Simulation summary

| Formula | Symmetry | System | Functional | Remark | Formation energy [eV] |
|---|---|---|---|---|---|
| La3Rh2In3 | P31m | neutral In interstitial, 24-atom cell, from the pure elements | PET-OMAD-S (machine-learned potential) | - | -0.20 |
| Pb3Sn2HgTe6 | Pm | neutral Sn vacancy (site 1 of 2), 24-atom cell, from the pure elements | MS-PBEl | doubtful: it includes the strain energy of another functional's geometry | 0.88 |